According to r²SCAN+rVV10, (cyclopentadienyl)tris(dimethylamido)zirconium adsorbed on a full inhibitor layer of (dimethylamino)trimethylsilane (bound by SiMe3(NMe2) + H* → SiC3H9* + C2H7N; 2.5 per nm²), less one molecule per cell, on a-HfO₂ with a surface OH coverage of 6.7 per nm² (A = 1.19 nm² per cell) (remark: one patch of a glass that a learned potential made) has a d_min(H_molecule–Hf_surface) of 3.09 Å, a vertical position of the precursor's Zr atom relative to the topmost non-hydrogen atom of the unperturbed layer, positive above of 0.1 Å and a Q_Bader(adsorbate) of 0.01 e. According to transition-state theory on optB88-vdW//r²SCAN+rVV10, the reaction GaMe3 → C3H8Ga* + H* (by C-H scission, on the surface's metal atoms; GaMe3 = trimethylgallium) at a full inhibitor layer of aniline (bound by aniline → C6H6N* + ½ H2; 4.5 per nm²) on bare TiN(100) (1.78 nm² cell, gas at 10 Pa) (remark: not checked against measurements; from a constrained structure, not a true saddle; with estimated vibrations) has a k_B T² d ln k/dT for the reaction from the adsorbed state at 250 °C of 1.95 eV, a log k (base 10, k in s⁻¹) for the surface reaction from the adsorbed state at 250 °C of -8.8 and a base-10 logarithm of the reactive sticking coefficient, 250 °C of -20.8.